Computed values

compound & symmetry & functional & ΔEf [eV per atom] \\
\hline
La2MoN3 & Immm & r²SCAN & -1.27 \\
MnFeB₂ & I4₁md & r²SCAN & -0.38 \\
KY2NiC5 & Pmn21 & r²SCAN & -0.20 \\
Ca₃MgHf₃ZrO₁₂ & P4₁ & r²SCAN & -3.56 \\